Computed values

DFT-r2SCAN predicts that K₃In₂I₅ in C2/m has an electronic band gap at the r2SCAN level without SOC of 2.65 eV.